AlInN5Sc3 (space group I4mm, no. 107), (110) surface plane, 4.5 Å film by MS2 → VBM depth below vacuum 3.82 eV